| Compound | Case | Functional | Remark | Net s spin on the atom (in its PAW sphere) [electrons] | Net p spin on the atom (in its PAW sphere) [electrons] | Net d spin on the atom (in its PAW sphere) [electrons] |
|---|---|---|---|---|---|---|
| low-density amorphous InGaZnO4 (5.53 g/cm³) | Ga atom (neighbours O at 1.83, 1.85, 1.88 and 1.93 Å; nearest metal Zn at 3.10 Å; 2.61 Å from the defect) at interstitial H (charge 0; as H on metal; nearest metals Zn at 1.7 Å, Zn at 1.8 Å, Ga at 2.6 Å, Ga at 3.3 Å and Zn at 3.3 Å) | LAK on r2SCAN geometries | a learned potential made the glass; this form is never the stable one in HSE06 | -0.001 | -0.002 | 0.001 |